DFT results

hexagonal GaN (P63mc) with S substituting for 2.78% of the N atoms (1.2×10²¹ cm⁻³), periodic charge-neutral doping, pristine r2SCAN lattice constants, SOC not included | r2SCAN (remark: not checked against measurements) | band velocity relative to the undoped band's (corrected for the array's band folding, at the Fermi surface): 0.99 | spectral weight kept by the unfolded band (at the Fermi surface): 96 % | share of the band on S (at the Fermi surface): 0.8 % | share of the band on the replaced atom before doping (at the Fermi surface): 1.8 %
Si-doped InGaZnO4 (R3m, 11.1% of Zn sites substituted, 1.4×10²¹ cm⁻³), crystal with separate Ga and Zn layers, neutral dopants in a periodic supercell, undoped r2SCAN lattice parameters, without SOC | HSE06 on r2SCAN geometries (remark: not checked against measurements) | band velocity relative to the undoped band's (corrected for the array's band folding, at the Fermi surface): 1.02 | spectral weight kept by the unfolded band (at the Fermi surface): 95 % | share of the band on Si (at the Fermi surface): 0.6 % | share of the band on the replaced atom before doping (at the Fermi surface): 1.2 %
InGaZnO4 (R3m) doped with calcium to 7.7×10²⁰ atoms/cm³ (6.25% of the zinc sites), crystal with separate Ga and Zn layers, neutral dopants in a periodic supercell, undoped r2SCAN lattice parameters, without SOC | r2SCAN (remark: not checked against measurements) | band velocity relative to the undoped band's (corrected for the array's band folding, conduction band, at the level that one electron per dopant would reach): 0.99 | spectral weight kept by the unfolded band (conduction band, at the level that one electron per dopant would reach): 98 % | share of the band on Ca (conduction band, at the level that one electron per dopant would reach): 0.2 % | share of the band on the replaced atom before doping (conduction band, at the level that one electron per dopant would reach): 0.5 %
hexagonal ZnO (P63mc) with Cd substituting for 2.78% of the Zn atoms (1.2×10²¹ cm⁻³), periodic charge-neutral doping, pristine r2SCAN lattice constants, SOC not included | HSE06 on r2SCAN geometries (remark: not checked against measurements) | band velocity relative to the undoped band's (corrected for the array's band folding, conduction band, at the level that one electron per dopant would reach): 0.99 | spectral weight kept by the unfolded band (conduction band, at the level that one electron per dopant would reach): 98 % | share of the band on Cd (conduction band, at the level that one electron per dopant would reach): 3.4 % | share of the band on the replaced atom before doping (conduction band, at the level that one electron per dopant would reach): 1.3 %
V-doped 2H-MoS2 (P63/mmc) with 4.17% of Mo sites substituted (7.7×10²⁰ cm⁻³), periodically doped bulk layered solid, neutral dopants, cell held at the pristine r2SCAN+rVV10 size and shape, no spin-orbit interaction | HSE06 on r2SCAN+rVV10 geometries (remark: not checked against measurements) | band velocity relative to the undoped band's (corrected for the array's band folding, at the Fermi surface): 0.99 | spectral weight kept by the unfolded band (at the Fermi surface): 85 % | share of the band on V (at the Fermi surface): 9.9 % | share of the band on the replaced atom before doping (at the Fermi surface): 2.9 %
β-Ga2O3 (C2/m) containing Hf_Ga defects at 6.3×10²⁰ cm⁻³ (1.67% of all Ga sites), neutral dopant in a periodic supercell, site coordinated by 6 O, undoped r2SCAN lattice parameters, without SOC | TASK on r2SCAN geometries (remark: not checked against measurements) | band velocity relative to the undoped band's (corrected for the array's band folding, at the Fermi surface): 0.99 | spectral weight kept by the unfolded band (at the Fermi surface): 99 % | share of the band on Hf (at the Fermi surface): 0.4 % | share of the band on the replaced atom before doping (at the Fermi surface): 0.9 %
SiGe (F-43m) with In replacing 0.926% of the Si atoms (2.2×10²⁰ cm⁻³), ordered alloy phase, periodic dopants in the neutral charge state, undoped r2SCAN lattice vectors, spin-orbit effects omitted | LAK on r2SCAN geometries (remark: not checked against measurements) | band velocity relative to the undoped band's (corrected for the array's band folding, at the Fermi surface): 0.93 | spectral weight kept by the unfolded band (at the Fermi surface): 77 % | share of the band on In (at the Fermi surface): 4.5 % | share of the band on the replaced atom before doping (at the Fermi surface): 0.4 %
ZnO (P63mc) with Sc on 2.78% of the Zn sites (1.2×10²¹ cm⁻³), periodic array of neutral dopants, at the undoped r2SCAN lattice, no spin-orbit coupling | TASK on r2SCAN geometries (remark: not checked against measurements) | band velocity relative to the undoped band's (corrected for the array's band folding, at the Fermi surface): 0.99 | spectral weight kept by the unfolded band (at the Fermi surface): 98 % | share of the band on Sc (at the Fermi surface): 1.0 % | share of the band on the replaced atom before doping (at the Fermi surface): 1.2 %
GaN (P63mc) with Be on 2.08% of the Ga sites (9.2×10²⁰ cm⁻³), periodic array of neutral dopants, at the undoped r2SCAN lattice, no spin-orbit coupling | r2SCAN (remark: not checked against measurements) | band velocity relative to the undoped band's (corrected for the array's band folding, at the Fermi surface): 0.98 | spectral weight kept by the unfolded band (at the Fermi surface): 94 % | share of the band on Be (at the Fermi surface): 0.5 % | share of the band on the replaced atom before doping (at the Fermi surface): 0.5 %